Simulation summary

the reaction cyclo[CH(SiH3)CHCHCHCH]* → cyclo[CH(SiH2)CHCHCHCH]* + H* on Si-terminated hexagonal MoSi2(10-11) by rev-vdW-DF2 (remark: this method missed its lab check; the saddle is mainly another motion than the bond's breaking) → activation energy from the adsorbed reactant 0.57 eV, apparent activation energy relative to the gas-phase reactant -0.62 eV